Computed values

intermetallic CuAuSn (I4/mmm), biaxial ε$_∥$ = +2%, (001) plane by r²SCAN+SOC (remark: doubtful) -> energy difference ΔE with respect to the unstrained lattice 4.567 meV atom⁻¹
calcium magnesium germanide (CaMgGe) (P-62m), +0.8% strain applied along the [0001] axis by PET-OMat-S (machine-learned potential) -> energy difference ΔE with respect to the unstrained lattice 0.365 meV atom⁻¹, uniaxial stress (+ tensile, − compressive) 0.619 GPa
gold copper iron oxide (AuCuFe$_2$O$_4$) (P-6m2), biaxial ε$_∥$ = -2.4%, (0001) plane by PET-OMat-S (machine-learned potential) -> energy difference ΔE with respect to the unstrained lattice 9.896 meV atom⁻¹, mean in-plane stress σ$_∥$ (positive = tensile) -5.405 GPa
B1 Mg3 N3 (P4/mmm), biaxially strained by +1.5% in the (100) plane, cell otherwise fixed by r2SCAN -> energy difference ΔE with respect to the unstrained lattice 4.714 meV atom⁻¹, mean in-plane stress σ$_∥$ (positive = tensile) 4.917 GPa
C$_{14}$H$_4$S$_{12}$ (P2$_1$), -2.4% [100] uniaxial strain, lateral dimensions fixed by rVV10 (remark: doubtful: the cell isn't fully relaxed) -> energy difference ΔE with respect to the unstrained lattice 0.988 meV atom⁻¹, uniaxial stress (+ tensile, − compressive) -0.889 GPa
ordered CoGa$_{0.8}$Al$_{0.2}$ (P4/mmm), +0.75% strain applied along the [110] axis by PBEsol -> energy difference ΔE with respect to the unstrained lattice 0.562 meV atom⁻¹, uniaxial stress (+ tensile, − compressive) 1.831 GPa
CoPt2 (I4/mmm), +2% biaxial strain in the (001) plane by MEAM (force field) -> energy difference ΔE with respect to the unstrained lattice 9.246 meV atom⁻¹, mean in-plane stress σ$_∥$ (positive = tensile) 5.146 GPa
intermetallic Ni$_3$AlZn$_2$Ga (C2/m), biaxially strained by -2.4% in the (010) plane, cell otherwise fixed by PET-OMAD-S (machine-learned potential) -> energy difference ΔE with respect to the unstrained lattice 16.43 meV atom⁻¹, mean in-plane stress σ$_∥$ (positive = tensile) -9.104 GPa
ordered Zr$_{0.5}$Ti$_{0.5}$Pd (P4/mmm), biaxially strained by -1.5% in the (001) plane, cell otherwise fixed by SevenNet-0 (machine-learned potential) -> energy difference ΔE with respect to the unstrained lattice 7.422 meV atom⁻¹, mean in-plane stress σ$_∥$ (positive = tensile) -4.675 GPa
cubic K$_2$SnCl$_6$, -2.25% strain applied along the [110] axis by PET-MAD-S 1.6 (machine-learned potential) -> energy difference ΔE with respect to the unstrained lattice 1.242 meV atom⁻¹, uniaxial stress (+ tensile, − compressive) -0.708 GPa
hafnium zirconium tin sulfide (HfZrSn$_2$S$_8$) (C2/m), biaxially strained by +2.4% in the (001) plane, cell otherwise fixed by PBEsol -> energy difference ΔE with respect to the unstrained lattice 7.236 meV atom⁻¹, mean in-plane stress σ$_∥$ (positive = tensile) 2.122 GPa
Sb2Se2Te (R-3m), +2% uniaxial strain along [11-20], other dimensions held by LDA -> energy difference ΔE with respect to the unstrained lattice 2.943 meV atom⁻¹, uniaxial stress (+ tensile, − compressive) 1.772 GPa